First-principles data

Compound, Space group, Case, Theory, Remark, Result, measured
ordered AlAs0.75P0.25, No. 221, -, SevenNet-0 (machine-learned potential), -, shear modulus (Hill average) 39.55 GPa; Young's modulus (Hill average) 102.5 GPa; highest zone-centre vibration of the computed cell 234.4 cm⁻¹; energy of mixing from AlAs and AlP in the Fm-3m structure 29.55 meV/atom; Poisson's ratio (Hill average) 0.295; longitudinal speed of sound in a polycrystal 5.709 km/s, -
K2CuVSe4, No. 70, "(100) facet, d_slab = 5.5 Å", HSE, -, net moment 0.12 μB/atom, -
ordered In0.5Ga0.5P0.5Sb0.5, No. 24, "neutral indium on the phosphorus site, relative to the pure elements, supercell of 32 atoms", r2SCAN+D3(BJ)+SOC, doubtful: it includes the strain energy of another functional's geometry, defect formation energy 1.88 eV, -
NiAu2Zn3, No. 123, "(101) facet, d_slab = 8.6 Å", r2SCAN+rVV10, -, calculated band gap 0.00 eV, -
Cd4Zn2S5Te, No. 1, "nitrogen at the sulfur position (site 5 of 5), 1 out of 10", GGA-PBEsol, doubtful, calculated widest gap near the Fermi level 0.201 eV, -
graphite (C), P63/mmc, -, r2SCAN+rVV10, -, reflectance at 589 nm 27.07 %; refractive index at 589 nm 2.537; extinction coefficient at 589 nm 1.185; refractive index at 193 nm 0.828, "refractive index 2.5 (graphite, at 589 nm)"
Y2MnIr4Si3, No. 115, "scandium at the yttrium position, 1 out of 8", r²SCAN, not the ground state, density of states within about 0.4 eV of the Fermi level 0.497 states/eV per atom; spin polarisation near the Fermi level -6.76 %; net spin moment of the cell 14.16 μB; largest spin moment on one atom 3.644 μB, -
Ba8AgAs5, No. 82, "germanium at the arsenic position (site 1 of 2), doped with 20% germanium", r²SCAN, "doubtful: differences from other cells or methods may come from unequal k-meshes, smearings or other settings", largest spin moment on one atom 0.520 μB, -
Zr2VCN2, Imm2, "(010) surface, 9.0 Å film", GGA-PBEsol, -, work function 3.02 eV, -
Y3PtZn3Si2, No. 189, "(10-10) facet, d_slab = 5.9 Å", DFT-LDA, doubtful: it includes the strain energy of another functional's geometry, surface energy 1.65 J/m2, -
InGa5N5Sb, No. 156, "neutral fluorine in an interstitial position, 36-atom supercell", r²SCAN, -, largest shift of a host atom 0.250 Å, -
Hf6GaBi2, No. 189, "(10-10) facet, d_slab = 19.7 Å", HSE, doubtful: it includes the strain energy of another functional's geometry, surface energy 1.50 J/m2, -
InSb5Te9, No. 157, -, mBEEF, doubtful: the gap is so narrow that the bands may be inverted, mean electron mass 0.24 m_e, -
Pd7SnP2Te2, No. 139, "sulfur at the phosphorus position, doped with 25% sulfur", r2SCAN+SOC, -, density of states within about 0.4 eV of the Fermi level 0.418 states/eV per atom, -
famatinite-type Cu3SbSe4, -, "phosphorus at the antimony position, 1 out of 4", AM05, -, density of states within about 0.4 eV of the Fermi level 0.325 states/eV per atom, -
cubic rhenium(VI) oxide, -, "selenium at the oxygen position, 1 out of 24", SOGGA, -, density of states within about 0.4 eV of the Fermi level 0.278 states/eV per atom, -
lithium metastannate (Li2SnO3), No. 36, -, GGA-PBEsol, -, volume 11.9 Å³/atom, -
InAl2As3, No. 9, -, PET-OMat-S (machine-learned potential), -, elastic Debye temperature 316.5 K, -
VMo, No. 59, -, DFT-LDA, -, density of states within about 0.4 eV of the Fermi level 0.820 states/eV per atom, -
CdInGaSe2Te2, No. 5, "neutral tellurium vacancy, 35-atom supercell", r2SCAN+D4, -, calculated widest gap near the Fermi level 1.442 eV; calculated gap between filled and empty levels 1.442 eV, -
Mn3Co4Ga, No. 139, "(100) facet, d_slab = 7.9 Å", HSEsol, doubtful: it includes the strain energy of another functional's geometry, surface energy 1.55 J/m2, -
ordered In0.8Ga0.2P0.2Sb0.8, No. 8, -, GGA-PBEsol, -, elastic Debye temperature 219.5 K, -
SbBO3, No. 2, "two-dimensional (2D) nanosheet, 2 monolayers", rVV10, -, cleavage energy 0.50 J/m2, -
MoMn2Al, -, "(110) thin film, approximately 8 Å thick, with Ga on the outermost Al sites", r²SCAN, doubtful, net moment 1.16 μB/atom, -
Ti5Se4, No. 87, "iridium at the titanium position (12-fold site), 1 out of 15", r²SCAN, -, lattice constant a 9.753 Å; lattice constant c 3.437 Å; mean distance from the doped site to its 12 nearest neighbours 2.802 Å; change in volume per atom -0.352 %, -
RbAgO2, No. 63, "phosphorus at the oxygen position, 1 out of 16", HSEsol, -, calculated widest gap near the Fermi level 2.141 eV; calculated gap between filled and empty levels 2.141 eV; net spin moment of the cell 1 μB; largest spin moment on one atom 0.464 μB, -
Y3Au2Ga, No. 123, "(110) facet, d_slab = 10.0 Å", GGA-PBEsol, -, work function 3.50 eV, -
TiRuTaVO8, No. 44, -, DFT-LDA, doubtful: it includes the strain energy of another functional's geometry, energy of formation -2.75 eV/atom, -
Mg4IrRhGe2, No. 187, "aluminum at the germanium position (next to 3 Ir), 1 out of 8", r2SCAN+SOC, -, density of states within about 0.4 eV of the Fermi level 0.323 states/eV per atom, -
Ti2InN MAX phase, -, "cobalt at the titanium position, 1 out of 16", r²SCAN, -, density of states within about 0.4 eV of the Fermi level 0.471 states/eV per atom; spin polarisation near the Fermi level 2.01 %; net spin moment of the cell 3.081 μB; largest spin moment on one atom 1.832 μB, -
ordered Cd0.5Hg0.5Se0.25Te0.75, No. 25, "bromine at the tellurium position (site 1 of 2), 1 out of 12", HSE, -, calculated widest gap near the Fermi level 0.523 eV; calculated gap between filled and empty levels 0.000 eV, -
MgHfIr2, P4/mmm, "(110) surface, 9.1 Å film", r²SCAN, -, surface energy 2.15 J/m2, -